Calculated properties

When an O atom (bonded to 2 In, 1 Ga and 1 Zn; 3.27 Å from the defect) at an O vacancy holding one H (charge -1; as H on metal; the missing O was bonded to 1 Ga and 3 Zn; nearest metals Zn at 2.0 Å, Ga at 2.0 Å, In at 2.1 Å, Zn at 2.8 Å and Ga at 2.9 Å) in melt-quenched amorphous InGaZnO4 (quench rate 3 K/ps) is calculated with LAK on r2SCAN geometries (remark: such values missed their lab check; a learned potential made the glass; metals trap two of the electrons, and in HSE06 such forms are almost never as stable as charge +1), the NQCC C_Q for ¹⁷O is 3.43 MHz.